Computed values

Compound  Symmetry  Case  Method  Atomic volume [Å^3/atom]
TaPtS2Se2  P2/m  pressurized to 2 GPa  r²SCAN+D3(BJ)  20.1
Ga5N3As2  C2  -  SevenNet-0 (machine-learned potential)  16.3